DFT results

According to DFT-PBEsol, tetragonal TlGaAs2 (space group P4/mmm, #123) has a lowest optical phonon at the zone centre (negative if imaginary) of -109.4 cm⁻¹.